Simulation summary

[r2SCAN+rVV10 with HSE06 band edges] Bi2TeS2 (R3m), interstitial Te, in the growth that favours it most (remark: further charges may be stable): defect formation energy at the valence band maximum (q = -2) = 4.68 eV
[r2SCAN+rVV10 with HSE06 band edges] Al4SbAs3 (P-43m), Ho on Al's site, in the growth that favours it most: defect formation energy at the valence band maximum (q = +1) = 2.42 eV, defect formation energy at the valence band maximum (q = 0) = 2.04 eV, defect formation energy at the valence band maximum (q = -1) = 3.91 eV
[r2SCAN with HSE06 band edges] Hf3N4 (C2/m), Co substitutional on Hf, site 4i at 0.23 0 0.73 (remark: further charges may be stable): ZPL position for electron capture by a center of charge 0 = 1.02 eV, lattice reorganization energy λ (e⁻ capture, initial q = 0) = 0.42 eV, mean energy of the phonons coupled to electron capture by a center of charge 0 = 60 meV, lower-bound Huang-Rhys factor for capture of an electron by the defect with charge 0 = 6.9, classical ΔEb for nonradiative electron capture at charge 0 = 0.22 eV, Eem (radiative e⁻ capture, initial charge 0) = 0.60 eV
[HSE06] Rb2TeSe2 (Cmc21), (010) surface, ending in Te over 2 Se, from the bulk band edges: IP = 4.92 eV